[harmonic transition-state theory on r²SCAN+rVV10//rev-vdW-DF2] Ru(CH2CHCHCH2)(CO)3* → Ru(CH2CHCHCH)(CO)3* + H* on Ru(0001) precovered with 7.5 CO/nm², surface cell area 1.59 nm² (remark: the same calculation in rev-vdW-DF2 missed its lab check on clean surfaces' barriers; may be too fast, as any rise to the separated fragments isn't counted): log10 of the forward rate coefficient in s⁻¹ at 200 °C = 5.4, log10 of the forward rate coefficient in s⁻¹ at 300 °C = 6.9, log10 of the forward rate coefficient in s⁻¹ at 400 °C = 7.9, log10 of the probability of reaction per impinging gas molecule at 300 °C, provided the layer does not block it = 0.0
[r²SCAN+rVV10 with HSE06 band edges] monoclinic arsenic(III) selenide in #14, point defect I_Se, 4e position, CN = 2 (As), average neighbour distance 2.43 Å (remark: a further charge may be stable; this method missed its lab check): maximum stable charge state, q_max = 1 e, lower limit of the stable charge states = 0.00 e
[r²SCAN+rVV10] one H atom on free-standing monolayer h-BN with a 21.8° tilt boundary of pentagons and heptagons, with B-B bonds, the relaxed defect's two sides differ, and one is called the upper, where it lands from above: signed height above the sheet's mid-plane = 1.21 Å, Bader effective charge of H = -0.50 e, local moment of H in the PAW sphere = 0.06 Bohr magnetons, d_min(guest H–sheet B) = 1.37 Å, largest atomic shift in the 2D host lattice = 0.04 Å, total magnetization = 1 Bohr magnetons
[r2SCAN meta-GGA] RuSi in Pm-3m, Sb migration by the vacancy mechanism, starting from Sb on Ru's site and a vacancy of Ru, whose lowest pair has Sb moved to Si's site, rich limits set by the pure elements or spontaneous vacancies, ignoring other compounds (remark: this method missed its lab check; may not be converged with the cell's size; an upper bound; diffusion in real samples may be far faster): Ea for diffusion, equilibrium cv, Ru-rich = 3.41 eV, Ea for diffusion, equilibrium cv, Si-rich = 3.14 eV